r²SCAN run on TaNbAl6 [Cmmm], Zr substituting for Nb, under -0.75% of biaxial strain in the (010) plane ({001} on the underlying tetragonal axes), 1 in 4 finished: substitution energy E_sub = 0.10 eV
PBEsol+D3(BJ) run on antimony selenide (Sb₂Se₃), two-dimensional (2D) nanosheet finished: CBM depth below vacuum = 4.64 eV
GGA-PBE run on Zr₃N₂ [R3̄c], (0001)-oriented surface, film thickness 10.4 Å finished: workfunction = 4.42 eV
PET-OMat-S (machine-learned potential) run on TaCo₂Al [P4/mmm], (110)-oriented surface, film thickness 9.8 Å finished: γ_surf = 2.25 J/m2
GGA-PBEsol run on InGaAsSb [P3m1], (112̄0)-oriented surface, film thickness 8.7 Å finished: CBM depth below vacuum = 3.81 eV
GGA-PBE run on copper(II) bromide (CuBr₂), neutral vacancy on the Br sublattice in a sheet, 36-atom simulation cell (remark: doubtful: the cells may be in different spin or electronic states, so their differences needn't come from the stated change) finished: workfunction = 5.96 eV
GGA-PBE run on alpha-trititanium pentoxide, (001)-oriented surface, film thickness 14.6 Å finished: workfunction = 2.92 eV
LDA run on ScInF6 [R-3] (remark: doubtful: it relaxed to a cell whose proportions differ from the given one's by over 8%) finished: mixing energy relative to InF₃ and ScF₃ in the R3̄c structure = 3.552 meV atom⁻¹
PBE+D3 run on ZnCuSi2O6 [Cm] finished: magnetization M = 0.10 μ_B/atom
vdW-DF-C09 run on PdSb2 [Pa-3], (001) surface, 6.5 Å film (remark: doubtful) finished: N(E) within ~0.2 eV of EF = 0.281 states/eV per atom
rev-vdW-DF2 run on W2SeTe3 [C2/m] finished: mean layer spacing = 6.967 Å
PBE+D3(BJ) run on Hf₃TiS₈ [P3̄m1], two-dimensional (2D) nanosheet, layer number N = 1 finished: E_vac − E_VBM = 6.19 eV
SCAN run on In₃Al₂PAs₄ [R3m], (112̄0)-oriented surface, film thickness 8.4 Å finished: CBM depth below vacuum = 3.93 eV
GGA-PBEsol run on Sn₂Ge₂SeS₇, two-dimensional (2D) nanosheet (remark: doubtful) finished: E_vac − E_VBM = 6.42 eV
PBE+D3(BJ) run on Sn4S2Te5Se [Pm] finished: N(E) within ~0.4 eV of EF = 0.482 states/eV per atom, mixing energy relative to Sn₂SSe₃ and Sn₂STe₃ in the P2/m structure = 8.810 meV atom⁻¹
AM05 run on CuNi₃, (111) thin film, slab thickness of about 8 Å finished: magnetization M = 0.40 μ_B/atom
GGA-PBEsol run on AlVSe₄ [I4̄], substitutional Ti on the vanadium site, sublattice concentration 1/5 finished: unit cell dimension a = 5.461 Å, cell parameter along the c axis = 10.12 Å, average distance from the dopant site to its 4 nearest neighbors = 2.384 Å, relative change in volume per atom = -0.069 %
LDA run on LiPt7 [Fm-3m] finished: N(E) within ~0.4 eV of EF = 1.028 states/eV per atom
GGA-PBEsol run on Hf₂CN [R3̄m], neutral vacancy on the N sublattice, 28-atom simulation cell finished: N(E) within ~0.4 eV of EF = 0.218 states/eV per atom
GGA-PBEsol run on InAl₂P₃ [I4̄m2], (100)-oriented surface, film thickness 5.9 Å finished: γ_surf = 0.95 J/m2
GGA-PBEsol run on Li₂GaAlO₄ [C2/m], (010)-oriented surface, film thickness 7.1 Å finished: γ_surf = 1.89 J/m2
PBE+D3(BJ) run on TiMoS4 [Pm] finished: mean layer spacing = 5.765 Å
vdW-DF-cx run on NiFe [P6̄m2], (112̄0)-oriented surface, film thickness 8.8 Å finished: magnetization M = 1.73 μ_B/atom
GGA-PBE run on GeSi₃ [P2₁/m], (010)-oriented surface, 7.8 Å thick hydrogen-passivated film finished: centre-to-centre vertical distance between the film's highest and lowest atoms other than hydrogen = 5.956 Å, d_min (non-H atoms only) = 2.356 Å